DFT results

Formula & Case & Functional & Remark & Result \\
\hline
isolated neutral Ne–P atom pair & lowest electronic state found, relative to the separate atoms & scalar-relativistic CCSD(T) & not checked against measurements & interatomic potential energy U(r) at r = 0.8 Å 87.09 eV; interatomic potential energy U(r) at r = 0.9 Å 52.04 eV; interatomic potential energy U(r) at r = 1 Å 32.19 eV; interatomic potential energy U(r) at r = 1.1 Å 20.68 eV; interatomic potential energy U(r) at r = 1.2 Å 13.83 eV; interatomic potential energy U(r) at r = 1.3 Å 9.653 eV \\
isolated neutral Ar–Ge atom pair & lowest electronic state found, relative to the separate atoms & scalar-relativistic Hartree-Fock & not checked against measurements & interatomic potential energy U(r) at r = 0.5 Å 1127.4 eV; interatomic potential energy U(r) at r = 0.6 Å 610.7 eV; interatomic potential energy U(r) at r = 0.7 Å 358.7 eV; interatomic potential energy U(r) at r = 0.8 Å 227.4 eV; interatomic potential energy U(r) at r = 0.9 Å 151.5 eV; interatomic potential energy U(r) at r = 1 Å 103.2 eV \\
isolated neutral Co–Ba atom pair & lowest electronic state found, relative to the separate atoms & scalar-relativistic Hartree-Fock & not checked against measurements & interatomic potential energy U(r) at r = 0.7 Å 698.6 eV; interatomic potential energy U(r) at r = 0.8 Å 419.6 eV; interatomic potential energy U(r) at r = 0.9 Å 252.6 eV; interatomic potential energy U(r) at r = 1 Å 154.3 eV; interatomic potential energy U(r) at r = 1.1 Å 96.55 eV; interatomic potential energy U(r) at r = 1.2 Å 62.08 eV \\
isolated neutral O–Kr atom pair & lowest electronic state found, relative to the separate atoms & scalar-relativistic LDA & not checked against measurements & interatomic potential energy U(r) at r = 0.15 Å 9600.7 eV; interatomic potential energy U(r) at r = 0.2 Å 5558.1 eV; interatomic potential energy U(r) at r = 0.25 Å 3582.8 eV; interatomic potential energy U(r) at r = 0.3 Å 2374.7 eV; interatomic potential energy U(r) at r = 0.35 Å 1617.9 eV; interatomic potential energy U(r) at r = 0.4 Å 1135.7 eV \\
isolated neutral O–Ta atom pair & lowest electronic state found, relative to the separate atoms & scalar-relativistic r²SCAN & not checked against measurements & interatomic potential energy U(r) at r = 0.5 Å 853.9 eV; interatomic potential energy U(r) at r = 0.6 Å 465.0 eV; interatomic potential energy U(r) at r = 0.7 Å 256.9 eV \\
isolated neutral S–Zn atom pair & lowest electronic state found, relative to the separate atoms & scalar-relativistic MP2 & not checked against measurements & interatomic potential energy U(r) at r = 0.5 Å 933.2 eV; interatomic potential energy U(r) at r = 0.6 Å 521.2 eV; interatomic potential energy U(r) at r = 0.7 Å 288.0 eV; interatomic potential energy U(r) at r = 0.8 Å 166.1 eV; interatomic potential energy U(r) at r = 0.9 Å 100.5 eV; interatomic potential energy U(r) at r = 1 Å 63.05 eV \\
isolated neutral Se–I atom pair & lowest electronic state found, relative to the separate atoms & scalar-relativistic r²SCAN & not checked against measurements & interatomic potential energy U(r) at r = 0.7 Å 891.1 eV; interatomic potential energy U(r) at r = 0.8 Å 542.4 eV; interatomic potential energy U(r) at r = 0.9 Å 335.8 eV; interatomic potential energy U(r) at r = 1 Å 215.3 eV; interatomic potential energy U(r) at r = 1.1 Å 142.4 eV; interatomic potential energy U(r) at r = 1.2 Å 95.85 eV \\
isolated neutral Li–Cl atom pair & lowest electronic state found, relative to the separate atoms & scalar-relativistic PBE0 & not checked against measurements & interatomic potential energy U(r) at r = 0.05 Å 10454.7 eV; interatomic potential energy U(r) at r = 0.07 Å 6681.1 eV; interatomic potential energy U(r) at r = 0.1 Å 3984.4 eV; interatomic potential energy U(r) at r = 0.125 Å 2809.9 eV; interatomic potential energy U(r) at r = 0.15 Å 2084.8 eV; interatomic potential energy U(r) at r = 0.2 Å 1278.7 eV \\
an isolated pair of neutral He and Ne atoms & lowest electronic state found, relative to the separate atoms & scalar-relativistic ωB97M-V & the same calculation in r2SCAN missed its lab check on noble gases' repulsion below 80 eV & interatomic potential energy U(r) at r = 2 Å 0.122 eV; interatomic potential energy U(r) at r = 2.2 Å 0.044 eV; interatomic potential energy U(r) at r = 2.4 Å 0.014 eV \\
isolated neutral Ne–Mn atom pair & lowest electronic state found, relative to the separate atoms & scalar-relativistic Hartree-Fock & not checked against measurements & interatomic potential energy U(r) at r = 0.4 Å 1025.5 eV; interatomic potential energy U(r) at r = 0.45 Å 718.4 eV; interatomic potential energy U(r) at r = 0.5 Å 513.8 eV; interatomic potential energy U(r) at r = 0.6 Å 282.5 eV; interatomic potential energy U(r) at r = 0.7 Å 171.2 eV; interatomic potential energy U(r) at r = 0.8 Å 112.9 eV \\
an isolated pair of neutral Li and O atoms & lowest electronic state found, relative to the separate atoms & scalar-relativistic CCSD(T) & not checked against measurements & interatomic potential energy U(r) at r = 0.6 Å 40.40 eV; interatomic potential energy U(r) at r = 0.7 Å 26.90 eV; interatomic potential energy U(r) at r = 0.8 Å 16.99 eV; interatomic potential energy U(r) at r = 0.9 Å 9.259 eV; interatomic potential energy U(r) at r = 1 Å 4.103 eV; interatomic potential energy U(r) at r = 1.1 Å 0.836 eV \\
an isolated pair of neutral V and Pd atoms & lowest electronic state found, relative to the separate atoms & scalar-relativistic CCSD(T) & not checked against measurements & interatomic potential energy U(r) at r = 0.7 Å 546.6 eV; interatomic potential energy U(r) at r = 0.8 Å 312.4 eV; interatomic potential energy U(r) at r = 0.9 Å 185.7 eV; interatomic potential energy U(r) at r = 1 Å 113.4 eV; interatomic potential energy U(r) at r = 1.1 Å 69.25 eV; interatomic potential energy U(r) at r = 1.2 Å 41.74 eV \\
isolated neutral Ne–Cl atom pair & lowest electronic state found, relative to the separate atoms & scalar-relativistic LDA & not checked against measurements & interatomic potential energy U(r) at r = 1.5 Å 5.394 eV; interatomic potential energy U(r) at r = 1.6 Å 3.571 eV; interatomic potential energy U(r) at r = 1.8 Å 1.438 eV; interatomic potential energy U(r) at r = 2 Å 0.494 eV; interatomic potential energy U(r) at r = 2.2 Å 0.115 eV; interatomic potential energy U(r) at r = 2.4 Å -0.019 eV \\
isolated neutral He–Re atom pair & lowest electronic state found, relative to the separate atoms & scalar-relativistic CCSD(T) & not checked against measurements & interatomic potential energy U(r) at r = 0.4 Å 481.4 eV; interatomic potential energy U(r) at r = 0.45 Å 347.3 eV; interatomic potential energy U(r) at r = 0.5 Å 254.2 eV \\
isolated neutral Li–Ir atom pair & lowest electronic state found, relative to the separate atoms & scalar-relativistic r²SCAN & not checked against measurements; lacks spin-orbit coupling, which matters here & interatomic potential energy U(r) at r = 0.7 Å 120.5 eV; interatomic potential energy U(r) at r = 0.8 Å 71.69 eV; interatomic potential energy U(r) at r = 0.9 Å 42.96 eV; interatomic potential energy U(r) at r = 1 Å 25.91 eV; interatomic potential energy U(r) at r = 1.1 Å 15.84 eV; interatomic potential energy U(r) at r = 1.2 Å 9.949 eV \\
isolated neutral I–Bi atom pair & lowest electronic state found, relative to the separate atoms & scalar-relativistic r²SCAN & not checked against measurements & interatomic potential energy U(r) at r = 0.9 Å 616.9 eV; interatomic potential energy U(r) at r = 1 Å 393.8 eV; interatomic potential energy U(r) at r = 1.1 Å 255.3 eV \\
isolated neutral Tc–Pd atom pair & lowest electronic state found, relative to the separate atoms & scalar-relativistic LDA & not checked against measurements & interatomic potential energy U(r) at r = 2.2 Å -3.700 eV \\
an isolated pair of neutral Se and W atoms & lowest electronic state found, relative to the separate atoms & scalar-relativistic CCSD(T) & not checked against measurements; lacks spin-orbit coupling, which matters here; less sure, as one determinant describes the pair poorly & interatomic potential energy U(r) at r = 2 Å -3.345 eV; interatomic potential energy U(r) at r = 2.2 Å -3.962 eV \\
isolated neutral B–Te atom pair & lowest electronic state found, relative to the separate atoms & scalar-relativistic MP2 & not checked against measurements & interatomic potential energy U(r) at r = 0.45 Å 773.6 eV; interatomic potential energy U(r) at r = 0.5 Å 582.6 eV; interatomic potential energy U(r) at r = 0.6 Å 336.5 eV; interatomic potential energy U(r) at r = 0.7 Å 201.0 eV; interatomic potential energy U(r) at r = 0.8 Å 125.1 eV; interatomic potential energy U(r) at r = 0.9 Å 80.39 eV \\
an isolated pair of neutral N and Na atoms & lowest electronic state found, relative to the separate atoms & scalar-relativistic ωB97M-V & not checked against measurements & interatomic potential energy U(r) at r = 0.07 Å 10038.6 eV; interatomic potential energy U(r) at r = 0.1 Å 5972.0 eV; interatomic potential energy U(r) at r = 0.125 Å 4188.9 eV; interatomic potential energy U(r) at r = 0.15 Å 3082.2 eV; interatomic potential energy U(r) at r = 0.2 Å 1860.3 eV; interatomic potential energy U(r) at r = 0.25 Å 1229.3 eV \\
isolated neutral Cr–Mo atom pair & lowest electronic state found, relative to the separate atoms & scalar-relativistic LDA & not checked against measurements & interatomic potential energy U(r) at r = 0.6 Å 932.2 eV; interatomic potential energy U(r) at r = 0.7 Å 518.8 eV; interatomic potential energy U(r) at r = 0.8 Å 284.9 eV; interatomic potential energy U(r) at r = 0.9 Å 159.5 eV; interatomic potential energy U(r) at r = 1 Å 89.96 eV; interatomic potential energy U(r) at r = 1.1 Å 49.69 eV \\
an isolated pair of neutral Ga and Ta atoms & lowest electronic state found, relative to the separate atoms & scalar-relativistic CCSD(T) & not checked against measurements; lacks spin-orbit coupling, which matters here & interatomic potential energy U(r) at r = 1.6 Å 11.57 eV; interatomic potential energy U(r) at r = 2 Å 0.513 eV; interatomic potential energy U(r) at r = 2.2 Å -0.879 eV; interatomic potential energy U(r) at r = 2.4 Å -1.660 eV \\
isolated neutral O–Cu atom pair & lowest electronic state found, relative to the separate atoms & scalar-relativistic LDA & not checked against measurements & interatomic potential energy U(r) at r = 0.4 Å 897.8 eV; interatomic potential energy U(r) at r = 0.45 Å 622.0 eV; interatomic potential energy U(r) at r = 0.5 Å 438.6 eV; interatomic potential energy U(r) at r = 0.6 Å 230.8 eV; interatomic potential energy U(r) at r = 0.7 Å 129.0 eV; interatomic potential energy U(r) at r = 0.8 Å 74.49 eV \\
isolated neutral Sn–I atom pair & lowest electronic state found, relative to the separate atoms & scalar-relativistic PBE0 & not checked against measurements & interatomic potential energy U(r) at r = 0.8 Å 760.2 eV; interatomic potential energy U(r) at r = 0.9 Å 484.5 eV; interatomic potential energy U(r) at r = 1 Å 308.1 eV; interatomic potential energy U(r) at r = 1.1 Å 198.4 eV; interatomic potential energy U(r) at r = 1.2 Å 130.3 eV; interatomic potential energy U(r) at r = 1.3 Å 87.12 eV \\
isolated neutral Li–Kr atom pair & lowest electronic state found, relative to the separate atoms & scalar-relativistic MP2 & not checked against measurements & interatomic potential energy U(r) at r = 0.35 Å 677.6 eV; interatomic potential energy U(r) at r = 0.4 Å 501.1 eV; interatomic potential energy U(r) at r = 0.45 Å 373.7 eV; interatomic potential energy U(r) at r = 0.5 Å 280.8 eV; interatomic potential energy U(r) at r = 0.6 Å 165.3 eV; interatomic potential energy U(r) at r = 0.7 Å 104.1 eV \\
isolated neutral Pd–Ta atom pair & lowest electronic state found, relative to the separate atoms & scalar-relativistic Hartree-Fock & not checked against measurements & interatomic potential energy U(r) at r = 0.4 Å 7577.5 eV; interatomic potential energy U(r) at r = 0.45 Å 5245.5 eV; interatomic potential energy U(r) at r = 0.5 Å 3690.2 eV; interatomic potential energy U(r) at r = 0.6 Å 1973.4 eV; interatomic potential energy U(r) at r = 0.7 Å 1124.7 eV; interatomic potential energy U(r) at r = 0.8 Å 654.5 eV \\
isolated neutral F–Ne atom pair & lowest electronic state found, relative to the separate atoms & scalar-relativistic ωB97M-V & not checked against measurements & interatomic potential energy U(r) at r = 0.3 Å 961.3 eV; interatomic potential energy U(r) at r = 0.35 Å 664.4 eV; interatomic potential energy U(r) at r = 0.4 Å 467.7 eV; interatomic potential energy U(r) at r = 0.45 Å 333.0 eV; interatomic potential energy U(r) at r = 0.5 Å 240.0 eV; interatomic potential energy U(r) at r = 0.6 Å 129.7 eV \\
isolated neutral Bi–Bi diatomic system & lowest electronic state found, relative to the separate atoms & scalar-relativistic Hartree-Fock & not checked against measurements & interatomic potential energy U(r) at r = 1 Å 477.8 eV; interatomic potential energy U(r) at r = 1.1 Å 307.3 eV \\
isolated neutral Ar–Pt atom pair & lowest electronic state found, relative to the separate atoms & scalar-relativistic Hartree-Fock & not checked against measurements; lacks spin-orbit coupling, which matters here & interatomic potential energy U(r) at r = 2.8 Å 0.305 eV \\
an isolated pair of neutral Ti and Pb atoms & lowest electronic state found, relative to the separate atoms & scalar-relativistic CCSD(T) & not checked against measurements & interatomic potential energy U(r) at r = 0.45 Å 3284.0 eV; interatomic potential energy U(r) at r = 0.5 Å 2395.1 eV; interatomic potential energy U(r) at r = 0.6 Å 1341.0 eV; interatomic potential energy U(r) at r = 0.7 Å 772.5 eV; interatomic potential energy U(r) at r = 0.8 Å 465.8 eV; interatomic potential energy U(r) at r = 0.9 Å 293.9 eV \\
isolated neutral Ar–Cs atom pair & lowest electronic state found, relative to the separate atoms & scalar-relativistic Hartree-Fock & not checked against measurements & interatomic potential energy U(r) at r = 3.25 Å 0.256 eV; interatomic potential energy U(r) at r = 3.5 Å 0.153 eV; interatomic potential energy U(r) at r = 3.75 Å 0.103 eV \\
isolated neutral B–B diatomic system & lowest electronic state found, relative to the separate atoms & scalar-relativistic CCSD(T) & not checked against measurements & interatomic potential energy U(r) at r = 0.25 Å 445.7 eV; interatomic potential energy U(r) at r = 0.3 Å 298.5 eV; interatomic potential energy U(r) at r = 0.35 Å 207.2 eV; interatomic potential energy U(r) at r = 0.4 Å 148.8 eV; interatomic potential energy U(r) at r = 0.45 Å 110.4 eV; interatomic potential energy U(r) at r = 0.5 Å 84.41 eV \\